Computed values

* gallium arsenide, H–S defect pair (H_i–S_As), charge +1, spin 1/2, about C3v symmetry, nucleus: As with 4 Ga at 2.44 to 2.45 Å, 8.52 Å from the atom with the most spin, mean of 3 alike: HSE06 (remark: this charge is never the stable one; the isotropic part lacks core polarization; in a test radical the isotropic part was over 25% off the all-electron value) principal ⁷⁵As hyperfine value (smallest in size) 17.0 MHz, principal ⁷⁵As hyperfine value (middle in size) 17.6 MHz, principal ⁷⁵As hyperfine value (largest in size) 30.9 MHz